tetragonal CuGaS2 (110)/cubic BeSe (110) was studied in r2SCAN+rVV10, where its ideal work of separation (W_sep) equals 1.40 J m-2, its d_min (film–substrate) equals 2.06 angstrom and its potential step due to the interface dipole equals 0.0281 eV.
antifluorite K2Te (110) with a L21 Co2FeAl (110) overlayer was studied in r2SCAN+rVV10 with HSE06 band edges (remark: this method failed a lab check: a barrier's change between two metals on one substrate), where its electron Schottky barrier equals 0.494 eV and its hole Schottky barrier equals 2.29 eV.
half-Heusler LiZnP (110)/cubic GaAs (110) was studied in r2SCAN+rVV10, where its ideal work of separation (W_sep) equals 1.54 J m-2, its d_min (film–substrate) equals 2.41 angstrom and its potential step due to the interface dipole equals -0.855 eV.
Within r2SCAN+rVV10, cubic LiCl (100)/tetragonal Ca4Sb2O (001) is found to have an ideal work of separation (W_sep) of 0.341 J m-2, a d_min (film–substrate) of 2.82 angstrom and a potential step due to the interface dipole of -0.538 eV.
β-PbF2 (111)/trigonal MgI2 (0001) was studied in r2SCAN+rVV10 with HSE06 band edges, where its valence band step from the substrate to the film equals -0.704 eV and its conduction band step from the substrate to the film equals 0.586 eV.
the ZnS (001)/Mg interface was studied in DFT-r2SCAN, where its interfacial energy equals -1.87 J m-2.
Within DFT-r2SCAN, the (10-11) surface of RbBeNbO4 (space group P31c) is found to have a surface formation energy of 0.83 J m-2.
cubic DyH2 (111)/cubic SrF2 (111), lattice match 2 was studied in r2SCAN+rVV10 (remark: this method failed a lab check: work of separation), where its ideal work of separation (W_sep) equals 0.466 J m-2.